isolated neutral O–Ir diatomic system, zero of energy at infinitely separated atoms, lowest electronic state obtained / scalar-relativistic ωB97M-V (remark: not checked against measurements; lacks spin-orbit coupling, which matters here) / interaction energy (1.4 Å apart) -1.452 eV / interaction energy (1.5 Å apart) -3.529 eV
gas-phase reaction TeH(NiPr2) → TeH + NiPr2 / a collision-limit estimate on CCSD(T)//PBE0-D3(BJ) (remark: not checked against measurements; spin-orbit coupling is treated only roughly) / log10 of an upper bound on the high-pressure rate constant in s⁻¹ (200 °C) 0.2 / log10 of an upper bound on the high-pressure rate constant in s⁻¹ (300 °C) 3.3 / log10 of an upper bound on the high-pressure rate constant in s⁻¹ (400 °C) 5.5
amorphous gallium-zinc oxide (1:1 Ga:Zn), O atom (neighbours Ga at 1.83 Å (which has 4 O), Zn at 1.94 Å (4 O), Zn at 2.02 Å (4 O); 3.4 Å from the defect) at an O vacancy (charge 0; the missing O was bonded to 1 Ga and 3 Zn; nearest metals Ga at 1.6 Å, Zn at 1.8 Å, Zn at 2.5 Å, Zn at 2.7 Å and Ga at 3.6 Å) / HSE06 on r2SCAN geometries (remark: such values missed their lab check; a learned potential made the glass) / quadrupole coupling C_Q of ¹⁷O 3.95 MHz / field-gradient asymmetry η 0.57
Si(100)-(2×1) slab fully F-capped at the dimers, one F per dimer atom, etch step (*Si)2(*SiF)GeF + F(g) → (*Si)2GeF2 + *SiF• (F• breaking the Ge-Si dimer bond, from the Ge side; Ge in place of the reacting Si atom), surface unit cell of 1.18 nm² / RPBE//r2SCAN+rVV10 (remark: not checked against measurements) / reaction energy (from the separated reactants to the product) -2.80 eV
Si-doped Σ13 (320)[001] symmetric tilt GB in fcc Cu, replacing Cu, 4.34 solute atoms per nm² / LAK + Landauer transport (remark: the same calculation in r2SCAN missed its lab check on pure metals' clean boundaries; may not be converged) / specific resistance added to the clean boundary's 0.232 fΩ m² / specific resistance 0.352 fΩ m² / mean electron reflection probability 29.0 % / Landauer conductance per area 0.8246 ×10¹⁵ S/m²
metathesis reaction WCl6(g) + SiH3N(CH3)2(g) → W(N(CH3)2)Cl5(g) + SiH3Cl(g) / ωB97X-D3(BJ) / W-N distance (new bond in the first product) 1.92 Å / W-N Mayer bond order (new bond in the first product) 1.31 / Hirshfeld charge on the W in the first product 0.58 e / Si-Cl distance (new bond in the second product) 2.05 Å / Si-Cl Mayer bond order (new bond in the second product) 1.13 / Hirshfeld charge on the Si in the second product 0.34 e
clean (100) surface of TiN, tricarbonyl(2,3-dimethylbutadiene)ruthenium adsorbed on a full inhibitor layer of aniline (bound by aniline → C6H6N* + ½ H2; 4.5 per nm²), less one molecule per cell,, 1.78 nm² slab cell, gas phase at 10 Pa / transition-state theory on r2SCAN+rVV10 (remark: not checked against measurements; with estimated vibrations) / log10 of the equilibrium fractional coverage by the intact molecule, ignoring reactions (250 °C) -10.3
outward diffusion of H at the Ir(111) surface, the most weakly bound atom of an adsorbed layer of 15.5 H atoms/nm² (9 per cell), with the others left on the surface, from its most stable site 2.15 to 4.3 Å deep to that up to 2.15 Å deep, no tunneling / rev-vdW-DF2 + harmonic transition-state theory (remark: not checked against measurements) / log10 of the rate constant in s⁻¹ (200 °C) 8.1 / log10 of the rate constant in s⁻¹ (300 °C) 8.9 / log10 of the rate constant in s⁻¹ (400 °C) 9.4